Compound  Symmetry  Functional  Remark  Formation energy per atom [eV/atom]
LaZrNi2  Amm2  PBEsol  -  -0.3
bismuth niobate  C2/c, #15  r²SCAN+D3(BJ)  -  -2.3
MgAg2SiS4  I-42m  r²SCAN  -  -0.8
K2PtP2  Cmcm  PBEsol  -  -0.5
ZrSnPtS6  Cm  rVV10  -  -0.9
MgCd4Se2Te3  R3m, #160  r²SCAN  -  -0.7
LiScNiSn  F-43m, #216  mBEEF  -  -0.7
TaMoPt2  Cmmm, #65  MS-B86bl  -  -0.5
CdZn3S3Se  R3m, #160  LDA  doubtful: it includes the strain energy of another functional's geometry  -0.8
Ba2PdPtH8  C2/m, #12  LDA  doubtful: it includes the strain energy of another functional's geometry  -0.6
InGaPSb  Pmm2, #25  PET-OMat-S (machine-learned potential)  -  -0.1
Zr4Ta4Si3Ge  I4mm  PET-OMat-S (machine-learned potential)  -  -0.7